First-principles data

Within PBE+D3(BJ), In3GaTe2Se2 (P3m1) (-2.4% biaxial strain in the (0001) plane) is found to have a unit-cell parameter a of 4.016 Å, a cell length c of 17.16 Å, a density of 5.731 g cm⁻³, a ⟨dNN⟩ of 2.677 Å, a shortest bond length from In to its first coordination sphere of 2.619 Å and a largest In–ligand distance in the first coordination shell of 2.799 Å. Within r2SCAN, SiSn (P63mc) is found to have a GH of 42.37 GPa, a polycrystalline Young's modulus (Hill) of 104.0 GPa, a relative total energy (P3m1 phase taken as zero) of 12.39 meV atom⁻¹, a Poisson's ratio (Voigt–Reuss–Hill average) of 0.227 and a Vickers hardness HV from an empirical formula of 6.397 GPa. Within PBE, lead scandium zirconium oxide (PbSc2ZrO6) (P2_1/c, No. 14) (lattice fixed to that of CaSc2ZrO6) is found to have a theoretical minimum direct band gap of 1.156 eV. ordered Si0.5Ge2.5N4 (Pm, No. 6) was studied in B3LYP, where its theoretical band gap equals 4.49 eV. Al2AsSb (P-4m2) (+2% biaxial strain in the (001) plane) was studied in revPBE, where its hole conductivity effective mass (directional harmonic mean) equals 0.154 m_0, its strain energy equals 5.946 meV atom⁻¹ and its mean in-plane stress (negative in compression) equals 1.703 GPa. Within revPBE, β-brass (CuZn) (Pm-3m, No. 221) is found to have a N(E) within ~0.2 eV of EF of 0.251 states/eV per atom and a ⟨vF⟩ of 12.81 10⁵ m/s. Within PET-MAD-S 1.6 (machine-learned potential), InGaAsSb (Pmm2) (+3% biaxial strain in the (001) plane, other dimensions held) is found to have a strain energy of 17.24 meV atom⁻¹ and a mean in-plane stress (negative in compression) of 3.023 GPa. 24R-SiC (R3m) (-0.75% uniaxial strain along [11-20]) was studied in PBE, where its hole conductivity effective mass (directional harmonic mean) equals 0.676 m_0, its strain energy equals 0.904 meV atom⁻¹ and its tension-positive uniaxial stress equals -3.504 GPa. Experimentally, unstrained SiC (6H, P63mc) has a hole mass of 1 m_e (single overall value). NaCl (table salt) (uniaxial strain ε = +3% along [111]) was studied in PBEsol, where its lowest zone-centre optic mode frequency (negative when imaginary) equals 163.7 cm⁻¹, its direction-averaged optical dielectric constant equals 2.560, its orientationally averaged refractive index in the long-wavelength limit equals 1.600 and its optical anisotropy Δn (ne − no) equals 0.000. Experimentally, unstrained NaCl (Fm-3m) has an electronic permittivity of 2.32 (squared refractive index extrapolated from visible to infinite wavelength) and a refractive index of 1.5443 (visible light). Within MACE-MPA-0 (machine-learned potential), Na6GeSe (P-6m2, No. 187) is found to have a lowest zone-centre optic mode frequency (negative when imaginary) of 48.71 cm⁻¹. Within PBEsol, AgSb2Au (Cmmm, No. 65) is found to have a N(E) within ~0.2 eV of EF of 0.389 states/eV per atom and a ⟨vF⟩ of 12.19 10⁵ m/s. titanium tin sulfide (TiSn3S8) (R-3m, No. 166) was studied in PET-MAD-S 1.6 (machine-learned potential), where its elastic stiffness constant C44 equals 26.41 GPa, its Poisson's ratio (Voigt–Reuss–Hill average) equals 0.250, its longitudinal wave speed cL in a polycrystal equals 4.592 km s⁻¹, its aggregate shear-wave velocity VS equals 2.650 km s⁻¹ and its θD^el equals 308.6 K.